First-principles data

amorphous phase of InGaZnO$_{4}$, reaction Zn-O + HCl → Zn-Cl + H-O of one molecule with one Zn-O bond, for cleavage of one typical 2.01 Å bond between the Zn under attack (bound to 4 O) and the departing O (bound to 2 Zn and 2 In, at 107°, 118° and 127° to that bond) by r²SCAN+rVV10 (remark: a learned potential made the glass; other bonds change too; the molecule falls apart with no barrier; includes a lasting rearrangement of the glass) → zero-point correction to the reaction energy (from the free gas and the empty glass) 0.18 eV
β-Si3N4(0001) with 6.0 NH2 and 6.0 NH per nm², etch step (*N)Si(OH)3 + H2O(g) + NH3(g) → *NH + NH3(g) + Si(OH)4(g) (H2O breaking the last Si-N back bond, with NH3 as the proton's relay; once the site has reacted with 2 H2O), 1.50 nm² cell by r²SCAN+rVV10 → zero-point correction to the reaction energy (from the separated reactants to the separated products) 0.04 eV
amorphous phase of Nb$_{2}$O$_{5}$, reaction Nb-O + HF → Nb-F + H-O of one molecule with one Nb-O bond, for cleavage of one 1.79 Å bond selected for a low transition-state energy, where the attacked Nb has 6 O neighbors and the departing O has 2 Nb neighbors, with an Nb–O–Nb angle of 144° by r²SCAN+rVV10 (remark: a learned potential made the glass; other bonds change too; the molecule falls apart with no barrier; the attacked bond doesn't fully break) → zero-point correction to the reaction energy (from the free gas and the empty glass) 0.09 eV
otherwise unpassivated Ge(001)-(2×1), reaction I* + H* → HI(g) (recombinative desorption) at neighbouring atoms of two dimers in one row (Ge-I and Sn-H), periodic surface cell, 2.56 nm² by r²SCAN+rVV10 → zero-point correction to the reaction energy (to the separated products) -0.05 eV
α-cristobalite SiO2(101) with 4.9 single silanols per nm², reaction Zr-O-H* + InMe3 → Zr-O-InMe2* + CH4 (next cycle's ligand exchange; following O-H* + ZrCl4 → O-ZrCl3* + HCl and then O-ZrCl3* + H2O → O-ZrCl2(OH)* + HCl and then O-ZrCl2(OH)* + H2O → O-ZrCl(OH)2* + HCl and then O-ZrCl(OH)2* + H2O → O-Zr(OH)3* + HCl; the grafted Zr is bonded to one O and one OH of the surface), 1.63 nm² cell by r²SCAN+rVV10 (remark: other bonds change too) → zero-point correction to the reaction energy (from the separated reactants to the separated products) 0.06 eV
otherwise unpassivated Ge(001)-(2×1), reaction SiCl3* → SiCl2* + Cl* (decomposition of an adsorbed fragment; the group's Cl moves to a surface Ge atom that is two bonds from its site, and its Si atom bonds to a surface Ge atom that is two bonds from its site) at the two atoms of one dimer (Ge-SiCl3 and Ge-Cl), periodic surface cell, 2.56 nm² by r²SCAN+rVV10 (remark: a state with two lone dangling bonds may have a lower, spin-polarized form) → zero-point correction to the reaction energy 0.00 eV
clean titanium (0001) surface, reaction WCl5 → WCl4* + Cl* (dissociative adsorption), periodic surface cell, 1.19 nm² by r²SCAN+rVV10 (remark: r2SCAN+rVV10's magnetism here may be an artefact) → zero-point correction to the reaction energy (from the separated reactants to the product) 0.03 eV
clean niobium (110) surface, reaction WCl5 → WCl4* + Cl* (dissociative adsorption), periodic surface cell, 1.23 nm² by r²SCAN+rVV10 (remark: other bonds change too) → zero-point correction to the reaction energy (from the separated reactants to the product) 0.02 eV
amorphous phase of GeO$_{2}$, reaction Ge-O + HBr → Ge-Br + H-O of one molecule with one Ge-O bond, scission of a representative 1.74 Å bond, with 4 O around the attacked germanium and 2 Ge subtending 127° at the leaving oxygen by r²SCAN+rVV10 (remark: a learned potential made the glass; the attacked bond doesn't fully break) → zero-point correction to the reaction energy (from the free gas and the empty glass) 0.16 eV
amorphous phase of HfSiO$_{4}$, reaction Hf-O + H2S → Hf-SH + H-O of one molecule with one Hf-O bond, attack at Hf in 6-fold O coordination, leaving O attached to 1 Si and 1 Hf with a bond angle of 164°, at one 2 Å bond selected for a low-energy TS by r²SCAN+rVV10 (remark: a learned potential made the glass; other bonds change too; the attacked bond doesn't fully break) → zero-point correction to the reaction energy (from the free gas and the empty glass) 0.17 eV
Si(110), with one H on each top Si atom, etch step (*Si)(*SiH)SiBr2 + Br(g) → Si-Br-Si, with the radical bridging the two atoms whose bond has parted (Br• breaking the Si-Si chain bond; once the site has reacted with 1 HBr), 1.25 nm² cell by r²SCAN+rVV10 (remark: other bonds change too; without the halogen atom's spin-orbit coupling) → zero-point correction to the reaction energy (from the separated reactants to the product) 0.00 eV